Relaxed structures from a DFT study of interstitial Na at the C core of the basal 90° Shockley partial in SiC (P63mc)

They can include metastable forms and reference structures, such as a clean host or a free molecule. Learned potentials proposed many of the starting structures, and made any amorphous part.

The defect in the dipole's cell (C448NaSi448, charge +3, net moment 2 μB), relaxed in r2SCAN:
897
Lattice="19.5304 -20.1947 -1.4829 17.7455 20.1947 1.5496 0 0 12.3107" pbc="T T T"
Si 5.321 -2.241 -0.071
C 19.082 -17.972 -0.02
Si 20.882 -17.345 -0.017
C 20.97 -15.452 0.002
C 15.681 -15.424 -0.008
Si 17.458 -14.8 0
Si 22.763 -14.825 0.01
C 17.495 -12.91 0.017
C 22.808 -12.922 0.029
Si 15.736 -12.276 0.016
Si 21.036 -12.288 0.025
Si 26.377 -12.312 0.047
C 10.429 -10.407 0.026
C 15.738 -10.4 0.03
C 21.051 -10.393 0.039
Si 13.967 -9.783 0.031
Si 19.274 -9.765 0.037
Si 24.615 -9.751 0.048
C 8.652 -7.939 0.016
C 13.95 -7.908 0.047
C 29.971 -7.832 0.048
Si 10.425 -7.352 0.045
Si 15.709 -7.275 0.048
C 31.806 -5.321 0.028
Si 6.942 -4.819 -0.007
Si 28.179 -4.598 0.032
C 7.019 -2.932 -0.038
C 33.718 -2.813 0.001
C 28.169 -2.616 -0.002
Si 31.953 -2.162 -0.016
Si 13.563 0.241 0.046
C 26.395 -10.397 0.051
C 19.257 -7.869 0.051
C 24.616 -7.834 0.059
Si 21.028 -7.237 0.057
Si 26.398 -7.189 0.061
C 10.43 -5.503 0.074
C 15.67 -5.395 0.062
C 20.981 -5.343 0.072
C 26.386 -5.263 0.073
Si 12.184 -4.883 0.055
Si 17.417 -4.743 0.068
Si 22.748 -4.7 0.081
C 12.196 -3.049 0.067
C 17.323 -2.849 0.082
C 22.643 -2.801 0.107
Si 15.538 -2.246 0.079
Si 20.817 -2.195 0.095
Si 26.243 -2.099 0.119
C 15.357 -0.354 0.081
C 20.614 -0.307 0.11
Si 18.805 0.32 0.09
Si 10.511 -2.399 0.195
Si 24.056 0.383 0.17
C 25.883 -0.224 0.285
C 11.005 -0.556 0.667
C 29.579 -0.202 1.31
C 12.593 -0.528 1.427
C 8.015 -0.44 1.36
C 2.883 -0.318 1.434
Si 4.694 0.297 1.403
Si 31.404 0.399 1.44
Si 18.233 -17.331 1.52
C 23.639 -15.47 1.549
C 18.317 -15.443 1.537
Si 14.831 -14.771 1.533
Si 20.101 -14.812 1.544
Si 7.772 -7.328 1.548
C 7.79 -5.465 1.538
C 4.421 -2.867 1.476
C 30.986 -2.762 1.534
Si 7.877 -2.337 1.498
Si 2.691 -2.214 1.473
Si 34.654 -2.191 1.535
Si 29.198 -2.078 1.503
C 34.848 -0.294 1.502
Si 36.66 0.334 1.516
C 4.897 2.186 1.457
C 31.574 2.278 1.506
Si 6.725 2.783 1.466
Si 12.279 2.757 1.547
Si 33.355 2.889 1.521
Si 28.167 3.036 1.527
C 6.797 4.685 1.507
C 28.178 4.874 1.542
Si 29.947 5.462 1.542
C 8.625 7.225 1.549
C 12.203 9.77 1.545
Si 10.427 10.43 1.54
Si 15.774 10.403 1.547
C 15.797 12.306 1.531
C 21.104 12.293 1.541
Si 17.582 12.93 1.531
Si 22.876 12.903 1.546
Si 12.239 12.966 1.527
C 17.637 14.824 1.515
C 22.915 14.783 1.53
Si 14.093 15.478 1.507
Si 19.428 15.452 1.514
C 19.538 17.35 1.489
Si 17.793 17.993 1.485
C 14.853 -12.893 1.552
C 20.146 -12.915 1.561
C 25.479 -12.942 1.582
Si 13.091 -12.266 1.552
Si 18.381 -12.284 1.559
Si 23.703 -12.295 1.573
C 13.088 -10.404 1.568
C 18.39 -10.398 1.573
C 23.722 -10.39 1.583
Si 11.314 -9.799 1.569
Si 16.617 -9.771 1.573
Si 21.941 -9.758 1.581
Si 27.287 -9.753 1.592
C 11.307 -7.939 1.583
C 16.597 -7.883 1.588
C 21.932 -7.853 1.594
C 27.295 -7.824 1.597
Si 13.066 -7.311 1.594
Si 18.361 -7.252 1.592
Si 23.709 -7.216 1.6
Si 29.078 -7.184 1.586
C 13.042 -5.444 1.616
C 18.313 -5.364 1.607
C 23.673 -5.313 1.616
C 29.091 -5.246 1.573
Si 9.551 -4.875 1.599
Si 14.785 -4.79 1.606
Si 20.07 -4.722 1.614
Si 25.451 -4.658 1.621
Si 30.92 -4.672 1.563
C 9.571 -3.012 1.649
C 14.719 -2.905 1.622
C 19.963 -2.826 1.632
Si 12.946 -2.362 1.598
Si 18.159 -2.215 1.625
C 17.966 -0.326 1.633
Si 16.166 0.298 1.612
C 10.262 2.103 1.607
C 15.954 2.187 1.609
C 21.262 2.23 1.624
C 26.436 2.392 1.629
Si 17.716 2.836 1.61
Si 22.991 2.888 1.629
C 12.205 4.647 1.571
C 17.618 4.721 1.591
C 22.926 4.766 1.601
Si 8.6 5.303 1.552
Si 14.011 5.316 1.578
Si 19.382 5.368 1.593
Si 24.664 5.444 1.591
C 13.982 7.224 1.565
C 19.34 7.259 1.576
C 24.646 7.309 1.576
C 29.952 7.325 1.56
Si 12.197 7.857 1.558
Si 17.557 7.878 1.569
Si 22.87 7.906 1.577
Si 28.18 7.933 1.564
C 17.549 9.769 1.554
C 22.859 9.777 1.564
Si 21.09 10.405 1.557
Si 26.398 10.393 1.57
C 25.368 -2.749 1.655
Si 23.505 -2.167 1.651
C 23.255 -0.281 1.698
Si 9.678 0.175 1.706
Si 21.439 0.342 1.656
Si 26.606 0.558 1.849
Si 28.851 0.565 2.822
Si 7.224 0.231 2.923
C 6.996 -2.963 3.029
Si 5.294 -2.257 3.02
C 5.457 -0.356 2.969
C 32.201 -0.268 2.991
Si 2.037 0.321 2.988
Si 34.02 0.353 3.037
Na 11.399 0.875 3.015
C 7.573 2.121 3.034
C 2.213 2.211 3.005
C 29.004 2.397 3.046
Si 4.023 2.83 3.008
C 14.968 14.838 3.05
Si 16.771 15.462 3.049
C 16.878 17.362 3.028
C 19.081 -17.972 3.059
Si 20.881 -17.344 3.066
C 20.969 -15.452 3.081
C 15.68 -15.424 3.07
Si 17.457 -14.799 3.077
Si 22.762 -14.825 3.091
C 17.495 -12.91 3.094
C 22.807 -12.921 3.107
Si 15.735 -12.275 3.094
Si 21.036 -12.287 3.103
Si 26.377 -12.311 3.128
C 10.428 -10.406 3.103
C 15.737 -10.4 3.109
C 21.051 -10.393 3.117
C 26.394 -10.396 3.129
Si 13.966 -9.781 3.111
Si 19.274 -9.764 3.116
Si 24.615 -9.751 3.126
C 8.65 -7.935 3.091
C 13.95 -7.907 3.129
C 19.257 -7.868 3.13
C 24.616 -7.834 3.136
C 29.971 -7.832 3.126
Si 10.421 -7.338 3.115
Si 15.708 -7.272 3.132
Si 21.028 -7.237 3.135
Si 26.399 -7.189 3.138
C 10.411 -5.48 3.138
C 26.386 -5.263 3.15
C 31.807 -5.321 3.105
Si 6.93 -4.837 3.064
Si 12.142 -4.813 3.145
Si 17.414 -4.744 3.15
Si 28.179 -4.598 3.109
C 33.719 -2.813 3.079
C 28.17 -2.617 3.075
Si 31.954 -2.162 3.062
C 15.296 -0.38 3.143
C 13.244 2.128 3.127
C 34.188 2.238 3.059
Si 9.412 2.749 3.149
Si 15.023 2.806 3.134
Si 30.767 2.957 3.051
C 9.488 4.651 3.124
C 14.927 4.694 3.121
C 20.281 4.739 3.136
C 25.55 4.838 3.13
C 30.807 4.821 3.076
Si 5.91 5.34 3.05
Si 11.297 5.285 3.116
Si 16.707 5.348 3.124
Si 22.032 5.391 3.135
Si 27.301 5.48 3.091
C 11.302 7.207 3.097
C 16.667 7.245 3.109
C 21.998 7.274 3.117
C 27.295 7.335 3.101
Si 9.521 7.862 3.091
Si 14.88 7.865 3.102
Si 20.219 7.889 3.112
Si 25.521 7.926 3.112
C 9.534 9.783 3.08
C 14.879 9.765 3.086
C 20.208 9.771 3.097
C 25.513 9.784 3.109
Si 13.102 10.409 3.081
Si 18.437 10.404 3.09
Si 23.74 10.4 3.102
C 13.123 12.323 3.068
C 18.456 12.3 3.073
C 23.745 12.276 3.089
Si 14.917 12.939 3.066
Si 20.233 12.922 3.075
C 20.284 14.811 3.058
Si 22.064 15.43 3.06
C 15.665 -5.39 3.15
C 20.981 -5.343 3.151
Si 22.748 -4.7 3.159
C 12.082 -2.91 3.16
C 17.312 -2.85 3.164
C 22.642 -2.801 3.185
Si 10.298 -2.364 3.24
Si 15.521 -2.268 3.163
Si 20.815 -2.194 3.175
Si 26.247 -2.1 3.197
C 20.608 -0.306 3.19
Si 13.521 0.18 3.151
Si 18.797 0.321 3.172
Si 24.059 0.385 3.248
C 18.619 2.211 3.153
C 23.877 2.266 3.175
Si 20.366 2.856 3.157
Si 25.572 2.985 3.166
C 25.894 -0.223 3.364
C 9.684 -0.534 3.586
C 8.182 -0.558 4.282
C 29.568 -0.201 4.386
C 2.865 -0.319 4.538
Si 4.664 0.3 4.523
Si 31.403 0.402 4.518
C 17.973 19.889 4.54
Si 18.231 -17.33 4.598
C 23.637 -15.466 4.631
C 18.316 -15.442 4.614
Si 14.83 -14.77 4.611
Si 20.1 -14.811 4.622
C 14.852 -12.893 4.629
C 20.145 -12.914 4.638
Si 13.09 -12.265 4.63
Si 18.38 -12.283 4.636
C 13.086 -10.402 4.645
Si 11.313 -9.794 4.643
Si 7.767 -7.336 4.626
C 7.779 -5.477 4.617
Si 30.92 -4.671 4.641
C 4.415 -2.877 4.567
C 30.985 -2.761 4.611
Si 7.851 -2.396 4.575
Si 2.687 -2.216 4.561
Si 34.654 -2.191 4.614
Si 29.196 -2.079 4.58
C 34.849 -0.295 4.581
Si 36.66 0.333 4.598
C 4.885 2.189 4.555
C 31.573 2.279 4.584
Si 6.714 2.79 4.576
Si 33.355 2.889 4.599
Si 28.167 3.034 4.605
C 6.792 4.69 4.597
C 28.178 4.873 4.62
Si 29.947 5.461 4.62
C 8.624 7.226 4.634
C 13.988 7.23 4.643
C 29.951 7.325 4.638
Si 12.199 7.856 4.635
Si 17.556 7.878 4.646
Si 28.18 7.934 4.642
C 12.203 9.77 4.621
C 17.549 9.768 4.63
C 22.858 9.776 4.641
Si 10.427 10.43 4.618
Si 15.774 10.402 4.623
Si 21.088 10.403 4.634
Si 26.398 10.395 4.646
C 15.796 12.306 4.607
C 21.1 12.289 4.618
Si 17.581 12.929 4.608
Si 22.871 12.897 4.623
Si 12.239 12.966 4.604
C 17.637 14.824 4.592
C 22.905 14.774 4.607
Si 14.093 15.478 4.585
Si 19.427 15.451 4.593
C 19.537 17.35 4.57
Si 17.792 17.992 4.565
C 25.477 -12.94 4.663
Si 23.703 -12.293 4.652
C 18.389 -10.397 4.651
C 23.722 -10.389 4.661
Si 16.616 -9.769 4.651
Si 21.941 -9.758 4.659
Si 27.288 -9.752 4.67
C 11.302 -7.931 4.655
C 16.597 -7.882 4.667
C 21.932 -7.853 4.672
C 27.295 -7.824 4.674
Si 13.058 -7.295 4.663
Si 18.361 -7.251 4.671
Si 23.709 -7.216 4.677
Si 29.079 -7.184 4.663
C 13.024 -5.418 4.681
C 18.311 -5.362 4.687
C 23.674 -5.313 4.693
C 29.091 -5.245 4.651
Si 9.543 -4.899 4.688
Si 14.764 -4.764 4.686
Si 20.068 -4.721 4.692
Si 25.451 -4.658 4.698
C 14.663 -2.868 4.7
C 19.957 -2.824 4.71
C 25.368 -2.749 4.732
Si 12.87 -2.275 4.719
Si 18.149 -2.212 4.704
Si 23.506 -2.167 4.728
C 17.938 -0.323 4.703
Si 16.12 0.298 4.709
Si 21.441 0.343 4.73
C 10.469 2.093 4.739
C 15.938 2.188 4.68
C 21.263 2.231 4.7
C 26.437 2.392 4.707
Si 12.306 2.775 4.716
Si 17.707 2.834 4.684
Si 22.991 2.889 4.707
C 12.229 4.663 4.656
C 17.614 4.72 4.667
C 22.926 4.767 4.678
Si 8.599 5.305 4.652
Si 14.019 5.326 4.658
Si 19.379 5.367 4.669
Si 24.664 5.444 4.668
C 19.339 7.258 4.653
C 24.645 7.309 4.654
Si 22.869 7.905 4.653
C 9.547 -3.06 4.759
C 12.558 -0.393 4.751
C 23.257 -0.281 4.773
Si 26.606 0.557 4.933
Si 10.55 0.163 5.077
Si 7.431 0.211 5.913
Si 28.85 0.565 5.906
C 5.576 -0.357 6.01
C 19.078 -17.97 6.138
Si 20.876 -17.341 6.144
C 15.68 -15.424 6.147
C 6.995 -2.98 6.124
Si 5.313 -2.255 6.096
Si 31.954 -2.162 6.139
C 32.201 -0.267 6.068
Si 2.032 0.323 6.079
Si 34.018 0.353 6.114
C 7.653 2.111 6.088
C 2.209 2.214 6.09
C 34.187 2.239 6.137
C 29.004 2.397 6.124
Si 4.02 2.834 6.095
Si 30.767 2.957 6.129
Si 5.909 5.342 6.134
C 13.123 12.324 6.145
Si 14.917 12.939 6.143
C 14.968 14.838 6.128
C 20.281 14.808 6.138
Si 22.061 15.422 6.142
Si 16.771 15.461 6.128
C 16.878 17.362 6.108
C 20.966 -15.449 6.159
Si 17.457 -14.799 6.155
Si 22.758 -14.821 6.168
C 17.494 -12.909 6.172
C 22.805 -12.919 6.185
Si 15.734 -12.274 6.171
Si 21.035 -12.286 6.181
Si 26.38 -12.313 6.205
C 10.429 -10.405 6.18
C 15.735 -10.398 6.185
C 21.051 -10.392 6.194
C 26.396 -10.397 6.207
Si 13.964 -9.777 6.185
Si 19.274 -9.764 6.193
Si 24.616 -9.751 6.203
C 8.649 -7.938 6.17
C 13.946 -7.899 6.198
C 19.258 -7.868 6.206
C 24.617 -7.834 6.214
C 29.971 -7.83 6.203
Si 10.421 -7.345 6.197
Si 15.704 -7.265 6.205
Si 21.029 -7.236 6.212
Si 26.399 -7.188 6.216
C 10.414 -5.493 6.224
C 15.658 -5.381 6.22
C 20.982 -5.342 6.227
C 26.386 -5.263 6.228
C 31.807 -5.32 6.183
Si 6.929 -4.85 6.15
Si 12.146 -4.82 6.229
Si 17.406 -4.736 6.225
Si 22.748 -4.7 6.236
Si 28.179 -4.597 6.187
C 17.296 -2.84 6.238
C 33.719 -2.813 6.157
C 28.169 -2.616 6.153
Si 15.498 -2.23 6.24
Si 20.816 -2.193 6.249
C 15.266 -0.342 6.246
Si 18.795 0.322 6.241
C 13.249 2.163 6.238
C 18.617 2.213 6.225
Si 9.516 2.708 6.237
Si 15.027 2.812 6.223
Si 20.365 2.856 6.232
Si 25.571 2.986 6.243
C 9.513 4.632 6.198
C 14.936 4.702 6.2
C 20.28 4.739 6.212
C 25.549 4.838 6.208
C 30.806 4.82 6.154
Si 11.311 5.295 6.197
Si 16.711 5.351 6.203
Si 22.031 5.391 6.212
Si 27.301 5.48 6.169
C 11.305 7.215 6.176
C 16.671 7.248 6.187
C 21.998 7.274 6.195
C 27.295 7.335 6.179
Si 9.524 7.865 6.17
Si 14.883 7.868 6.18
Si 20.219 7.888 6.19
Si 25.52 7.926 6.189
C 9.534 9.786 6.158
C 14.88 9.767 6.164
C 20.207 9.77 6.174
C 25.512 9.785 6.186
Si 13.103 10.41 6.159
Si 18.436 10.403 6.167
Si 23.738 10.397 6.179
C 18.454 12.299 6.151
C 23.74 12.27 6.166
Si 20.231 12.919 6.153
C 12.087 -2.932 6.262
C 22.643 -2.8 6.261
Si 10.318 -2.419 6.338
Si 26.244 -2.099 6.274
C 20.609 -0.305 6.26
Si 13.427 0.269 6.272
Si 24.058 0.383 6.325
C 23.876 2.266 6.252
C 25.884 -0.224 6.44
C 9.858 -0.581 6.694
C 8.294 -0.554 7.336
C 29.578 -0.202 7.465
C 4.429 -2.871 7.646
Si 7.885 -2.39 7.647
Si 2.7 -2.214 7.637
C 2.908 -0.317 7.604
Si 4.738 0.296 7.576
Si 31.403 0.4 7.595
C 4.915 2.187 7.621
Si 6.757 2.773 7.633
Si 17.792 17.992 7.646
C 17.969 19.889 7.626
Si 18.23 -17.329 7.676
C 23.639 -15.466 7.702
C 18.315 -15.441 7.692
Si 14.83 -14.771 7.689
Si 20.099 -14.809 7.699
C 14.853 -12.893 7.707
C 20.144 -12.913 7.716
C 25.478 -12.941 7.736
Si 13.09 -12.266 7.707
Si 18.379 -12.283 7.714
Si 23.703 -12.293 7.727
C 13.087 -10.403 7.72
C 18.389 -10.397 7.728
C 23.722 -10.389 7.738
Si 11.314 -9.797 7.723
Si 16.616 -9.769 7.727
Si 21.941 -9.757 7.736
Si 27.288 -9.751 7.747
C 11.304 -7.934 7.736
C 16.597 -7.881 7.739
C 21.932 -7.853 7.749
Si 7.768 -7.339 7.706
Si 13.062 -7.3 7.74
Si 18.361 -7.249 7.745
Si 29.079 -7.183 7.741
C 7.783 -5.482 7.7
C 29.091 -5.245 7.728
Si 30.92 -4.672 7.719
C 30.985 -2.762 7.689
Si 34.653 -2.191 7.692
Si 29.198 -2.078 7.658
C 34.845 -0.294 7.66
Si 36.655 0.335 7.678
C 31.573 2.278 7.661
Si 33.354 2.889 7.676
Si 28.167 3.036 7.683
C 6.805 4.681 7.668
C 12.236 4.669 7.737
C 17.621 4.725 7.745
C 28.177 4.874 7.697
Si 8.614 5.29 7.723
Si 14.022 5.329 7.737
Si 19.383 5.369 7.747
Si 24.664 5.444 7.745
Si 29.947 5.462 7.697
C 8.629 7.22 7.709
C 13.991 7.235 7.721
C 19.342 7.26 7.731
C 24.646 7.309 7.731
C 29.951 7.324 7.715
Si 12.202 7.86 7.714
Si 17.559 7.88 7.724
Si 22.869 7.905 7.731
Si 28.18 7.935 7.719
C 12.204 9.773 7.7
C 17.55 9.77 7.709
C 22.858 9.774 7.72
Si 10.428 10.433 7.695
Si 15.775 10.404 7.701
Si 21.087 10.401 7.712
Si 26.397 10.394 7.725
C 15.796 12.307 7.686
C 21.098 12.287 7.696
Si 17.581 12.929 7.687
Si 22.869 12.892 7.702
Si 12.24 12.966 7.682
C 17.637 14.823 7.671
C 22.904 14.767 7.688
Si 14.093 15.478 7.663
Si 19.427 15.45 7.674
C 19.537 17.348 7.654
C 27.295 -7.823 7.752
Si 23.709 -7.216 7.755
C 13.032 -5.427 7.758
C 18.312 -5.361 7.758
C 23.674 -5.313 7.77
Si 9.547 -4.91 7.776
Si 14.768 -4.761 7.762
Si 20.069 -4.72 7.767
Si 25.451 -4.658 7.776
C 14.674 -2.866 7.779
C 19.961 -2.824 7.783
C 25.368 -2.748 7.81
Si 12.89 -2.268 7.802
Si 18.154 -2.208 7.773
Si 23.506 -2.167 7.805
C 12.604 -0.381 7.848
C 17.961 -0.321 7.775
Si 16.151 0.305 7.768
Si 21.439 0.343 7.806
C 10.513 2.088 7.809
C 15.955 2.197 7.76
C 21.261 2.231 7.777
C 26.436 2.392 7.784
Si 12.311 2.77 7.775
Si 17.714 2.839 7.762
Si 22.99 2.889 7.783
C 22.926 4.767 7.755
C 9.562 -3.076 7.859
C 23.256 -0.281 7.851
Si 26.606 0.558 8.005
Si 10.737 0.199 8.095
Si 7.505 0.213 8.996
Si 28.851 0.565 8.978
C 5.623 -0.354 9.085
C 32.198 -0.268 9.147
Si 2.046 0.324 9.142
C 19.081 -17.97 9.212
Si 20.88 -17.342 9.216
C 20.968 -15.45 9.235
C 15.68 -15.423 9.225
Si 17.457 -14.799 9.233
Si 22.761 -14.823 9.242
C 17.495 -12.91 9.25
Si 15.736 -12.276 9.248
Si 6.942 -4.835 9.23
C 7.027 -2.958 9.208
C 33.717 -2.813 9.235
C 28.169 -2.617 9.231
Si 5.335 -2.248 9.173
Si 31.952 -2.162 9.217
Si 34.016 0.353 9.193
C 7.679 2.111 9.16
C 2.215 2.215 9.158
C 34.185 2.239 9.215
C 29.003 2.397 9.201
Si 4.028 2.833 9.157
Si 30.767 2.957 9.206
C 30.806 4.82 9.231
Si 5.911 5.34 9.201
Si 27.301 5.48 9.246
Si 9.525 7.868 9.243
C 9.535 9.788 9.234
C 14.881 9.769 9.243
Si 13.103 10.411 9.237
Si 18.437 10.404 9.246
C 13.123 12.325 9.223
C 18.455 12.3 9.229
C 23.741 12.268 9.245
Si 14.917 12.939 9.222
Si 20.233 12.921 9.232
C 14.968 14.838 9.206
C 20.285 14.81 9.216
Si 22.067 15.426 9.22
Si 16.771 15.461 9.206
C 16.876 17.361 9.187
C 22.806 -12.92 9.262
Si 21.035 -12.287 9.258
Si 26.378 -12.31 9.279
C 10.429 -10.407 9.258
C 15.738 -10.401 9.262
C 21.051 -10.392 9.271
C 26.395 -10.395 9.283
Si 13.967 -9.784 9.26
Si 19.273 -9.764 9.27
Si 24.615 -9.751 9.281
C 8.651 -7.937 9.25
C 13.953 -7.911 9.271
C 19.257 -7.868 9.282
C 24.616 -7.833 9.291
C 29.971 -7.831 9.281
Si 10.425 -7.346 9.28
Si 15.708 -7.27 9.279
Si 21.028 -7.236 9.289
Si 26.398 -7.188 9.294
C 10.422 -5.494 9.31
C 15.667 -5.387 9.292
C 20.982 -5.342 9.304
C 26.386 -5.263 9.305
C 31.806 -5.32 9.261
Si 12.157 -4.83 9.303
Si 17.414 -4.738 9.299
Si 22.748 -4.7 9.313
Si 28.179 -4.598 9.265
C 12.113 -2.944 9.335
C 17.316 -2.844 9.31
C 22.643 -2.801 9.338
Si 15.529 -2.23 9.307
Si 20.817 -2.194 9.326
C 15.334 -0.341 9.306
C 20.613 -0.306 9.339
Si 13.529 0.274 9.313
Si 18.804 0.321 9.317
C 13.268 2.167 9.306
C 18.62 2.213 9.305
C 23.876 2.266 9.33
Si 9.55 2.689 9.309
Si 15.038 2.82 9.298
Si 20.366 2.857 9.311
Si 25.571 2.985 9.321
C 9.523 4.626 9.274
C 14.943 4.709 9.279
C 20.282 4.74 9.291
C 25.549 4.838 9.285
Si 11.316 5.298 9.269
Si 16.715 5.355 9.28
Si 22.032 5.391 9.291
C 11.306 7.218 9.254
C 16.673 7.251 9.265
C 21.999 7.274 9.273
C 27.296 7.335 9.256
Si 14.885 7.871 9.258
Si 20.22 7.889 9.268
Si 25.521 7.926 9.267
C 20.208 9.771 9.254
C 25.513 9.784 9.265
Si 23.738 10.396 9.258
Si 10.354 -2.396 9.423
Si 26.246 -2.101 9.352
Si 24.058 0.385 9.402
C 25.894 -0.223 9.52
C 9.97 -0.556 9.812
C 8.361 -0.526 10.452
C 29.566 -0.201 10.542
Si 4.731 0.3 10.632
C 4.429 -2.868 10.713
Si 7.925 -2.361 10.736
Si 2.7 -2.212 10.707
Si 29.195 -2.079 10.736
C 2.905 -0.316 10.67
C 34.848 -0.294 10.735
Si 36.659 0.335 10.749
Si 31.402 0.402 10.674
C 4.909 2.19 10.685
C 31.572 2.279 10.739
Si 6.744 2.781 10.688
C 6.801 4.686 10.734
C 17.638 14.824 10.749
Si 14.092 15.478 10.741
Si 19.429 15.452 10.75
C 19.539 17.35 10.727
Si 17.794 17.993 10.72
C 17.978 19.89 10.696
Si 18.232 -17.33 10.753
C 23.64 -15.469 10.778
C 18.317 -15.442 10.77
Si 14.831 -14.771 10.767
Si 20.101 -14.811 10.776
C 14.854 -12.894 10.785
C 20.146 -12.914 10.794
C 25.479 -12.942 10.812
Si 13.091 -12.266 10.785
Si 18.38 -12.284 10.792
Si 23.704 -12.295 10.805
C 13.089 -10.404 10.799
C 18.39 -10.398 10.805
C 23.722 -10.39 10.816
Si 11.315 -9.801 10.8
Si 16.617 -9.771 10.804
Si 21.941 -9.758 10.814
Si 27.287 -9.752 10.825
C 11.308 -7.941 10.814
C 16.598 -7.884 10.817
C 21.932 -7.853 10.826
C 27.295 -7.823 10.83
Si 7.774 -7.328 10.785
Si 13.07 -7.318 10.811
Si 18.361 -7.251 10.823
Si 23.709 -7.216 10.832
Si 29.078 -7.184 10.819
C 7.796 -5.464 10.781
C 13.052 -5.457 10.821
C 18.314 -5.363 10.837
C 23.674 -5.313 10.848
C 29.091 -5.245 10.806
Si 14.784 -4.777 10.835
Si 20.071 -4.722 10.845
Si 30.919 -4.671 10.797
C 14.718 -2.885 10.846
C 30.984 -2.761 10.767
Si 34.653 -2.191 10.768
C 12.772 -0.404 10.837
Si 16.172 0.301 10.844
C 15.957 2.194 10.841
Si 12.323 2.78 10.836
Si 17.716 2.838 10.842
Si 33.354 2.889 10.755
Si 28.167 3.034 10.76
C 12.242 4.675 10.812
C 17.621 4.724 10.825
C 22.926 4.767 10.834
C 28.178 4.873 10.775
Si 8.607 5.306 10.781
Si 14.025 5.333 10.812
Si 19.383 5.369 10.826
Si 24.664 5.444 10.823
Si 29.947 5.461 10.775
C 8.625 7.229 10.779
C 13.992 7.236 10.798
C 19.341 7.26 10.81
C 24.646 7.309 10.809
C 29.952 7.324 10.793
Si 12.202 7.862 10.79
Si 17.559 7.88 10.803
Si 22.87 7.905 10.81
Si 28.18 7.933 10.796
C 12.204 9.774 10.778
C 17.55 9.77 10.788
C 22.859 9.775 10.799
Si 10.428 10.433 10.772
Si 15.774 10.404 10.78
Si 21.089 10.404 10.79
Si 26.398 10.394 10.804
C 15.796 12.307 10.764
C 21.102 12.29 10.775
Si 17.582 12.93 10.765
Si 22.874 12.898 10.779
Si 12.239 12.966 10.76
C 22.914 14.776 10.766
Si 9.566 -4.889 10.862
Si 25.451 -4.658 10.854
C 19.965 -2.826 10.862
C 25.368 -2.749 10.887
Si 12.951 -2.301 10.855
Si 18.162 -2.212 10.852
Si 23.505 -2.167 10.882
C 17.974 -0.324 10.856
C 23.256 -0.282 10.929
Si 21.44 0.342 10.885
C 10.542 2.085 10.901
C 21.262 2.23 10.856
C 26.436 2.391 10.863
Si 22.991 2.889 10.862
C 9.609 -3.04 10.959
Si 11.01 0.196 11.146
Si 26.605 0.557 11.089
C 5.579 -0.348 12.147
Si 7.439 0.242 12.072
Si 28.849 0.565 12.062
C 32.201 -0.267 12.223
Si 2.04 0.323 12.211
C 7.636 2.135 12.219
C 2.214 2.213 12.233
Si 4.027 2.831 12.23
Si 34.019 0.353 12.268
C 34.188 2.239 12.292
C 29.003 2.397 12.28
Si 9.481 2.743 12.331
Si 30.767 2.957 12.285
C 9.502 4.656 12.327
C 30.806 4.82 12.31
Si 5.911 5.339 12.275
Si 11.302 5.301 12.333
Si 27.301 5.48 12.324
C 11.304 7.218 12.329
C 16.67 7.248 12.343
C 27.296 7.335 12.334
Si 9.522 7.866 12.319
Si 14.882 7.867 12.336
Si 20.22 7.89 12.346
Si 25.521 7.926 12.345
C 9.533 9.786 12.312
C 14.879 9.766 12.322
C 20.208 9.772 12.332
C 25.513 9.784 12.342
Si 13.102 10.41 12.315
Si 18.437 10.405 12.324
Si 23.74 10.4 12.335
C 13.123 12.324 12.301
C 18.457 12.3 12.307
C 23.746 12.275 12.323
Si 14.917 12.939 12.3
Si 20.234 12.922 12.309
C 14.968 14.838 12.283
C 20.287 14.812 12.292
Si 22.068 15.43 12.294
Si 16.771 15.462 12.283
C 16.877 17.362 12.262
C 13.262 2.14 12.372
C 18.621 2.211 12.386
C 23.876 2.265 12.408
Si 15.037 2.812 12.376
Si 20.367 2.856 12.39
Si 25.57 2.985 12.398
C 14.936 4.7 12.358
C 20.282 4.739 12.37
C 25.549 4.838 12.363
Si 16.712 5.351 12.359
Si 22.032 5.391 12.369
C 21.999 7.274 12.351
C 17.975 19.89 13.77
